First-principles data

trigonal BrH3Sr2 in P-3m1, #164 by r2SCAN+D3(BJ) -> ω_max(Γ) of the simulation cell 1083 cm^-1
trigonal Ge2LaMgPd2 in P-3m1, #164 by DFT-r2SCAN -> atomic volume 19.5 A^3/atom
tetragonal NbPt in P4/nmm, #129, same cell size and shape as WPt by PBEsol+DMFT -> largest persistent d-electron local moment in the paramagnet 0.105 μ_B, largest instantaneous d-shell magnetic moment 1.718 μ_B, m*/m_band 1.059
AlB2-type MnB2 in P6/mmm by WC -> average DOS within approximately ±0.4 eV of the Fermi level 0.268 states/eV per atom, largest single-site spin moment (m_max) 2.387 μ_B [measured: ordered moment = 2.6 μB (for Mn, 77 K)]
orthorhombic AsCo4Ge3La2 in Amm2, #38 by DFT-PBEsol -> E_f -0.68 eV per atom
hexagonal Ag2B in P6_3/mmc, #194 by optPBE-vdW -> average DOS within approximately ±0.2 eV of the Fermi level 0.371 states/eV per atom
half-Heusler NbRuSb in F-43m by PET-MAD-S 1.6 (machine-learned potential) -> E_f -0.53 eV per atom
tetragonal HfInPd6 in P4/mmm, #123 by r2SCAN+SOC -> atomic volume 15.9 A^3/atom
hexagonal Al2PtRhTi2 in P-6m2, #187 by DFT-HSE06 -> atomic volume 14.8 A^3/atom
Zn2HfO4 in C2/m, +0.5% biaxial strain in the (010) plane by DFT-HSE06 -> atomic volume 13.0 A^3/atom
Ta3CrMo2 in P4/mmm by DFT-PBEsol -> atomic volume 15.7 A^3/atom
FeTl3 in P42/mnm by r2SCAN+rVV10 -> atomic volume 24.3 A^3/atom
Cu2ZnGeSe3Te in Cm, on the lattice of Cu2CdGeSe3Te by PET-OMat-S (machine-learned potential) (remark: without LO-TO splitting) -> highest Γ-point phonon frequency 221 cm^-1
cubic Ca3O5Pb in P-43m, #215 by DFT-PBEsol -> atomic volume 16.1 A^3/atom
SrAl2S4 in I422, -1.6% biaxial strain in the (110) plane by QSGW -> theoretical smallest valence-to-conduction band gap at the same k-point 6.007 eV
chalcopyrite ZnGeP2 in I-42d, +2.4% biaxial strain in the (001) plane by DFT-HSE06 -> theoretical smallest valence-to-conduction band gap at the same k-point 1.790 eV [measured: unstrained ZnGeP2 (chalcopyrite, I-42d): smallest direct gap = 2.34 eV (298 K, at Gamma)]
trigonal Pb3STe2 in P-3m1, #164 by evGW0@r2SCAN -> theoretical band-gap energy 0.95 eV
trigonal Ca3Nb2O9Sr in P-3m1, #164 by DFT-HSE06 -> theoretical band-gap energy 4.49 eV
orthorhombic Ca3O4V in Cmmm, #65 by HISS (remark: not the ground state; doubtful) -> directional harmonic mean hole mass ⟨1/m_h*⟩⁻¹ 7.948 mₑ
monoclinic ordered In0.5Ga0.5S in C2/c, #15 by DFT-r2SCAN -> directional harmonic mean hole mass ⟨1/m_h*⟩⁻¹ 0.635 mₑ, Voigt–Reuss–Hill shear modulus 10.25 GPa, Young's modulus (Voigt–Reuss–Hill average) 26.59 GPa, ω_max(Γ) of the simulation cell 385.4 cm^-1, Voigt-Reuss-Hill Poisson ratio ν_VRH 0.297, longitudinal sound speed in the polycrystalline material 2.922 km s⁻¹
monoclinic Al3C2NTi6 in Cm, #8, biaxially strained by +2.4% in the (010) plane by AM05 -> atomic volume 13.9 A^3/atom
monoclinic C2NNbTa2 in Cm, #8 by DFT-HSE06 -> atomic volume 11.1 A^3/atom
tetragonal MgN4WZn2 in I-42m, #121 by BLYP (remark: doubtful: it includes the strain energy of another functional's geometry) -> E_f -0.74 eV per atom
NbTaWMo in Pmmm by DFT-HSE06 -> K_0 250 GPa